Simulation summary

According to r²SCAN, inverse Heusler Ti$_{2}$CoSi (on the lattice of Ti2CoGa) has a net magnetic moment of 0.75 μB/atom.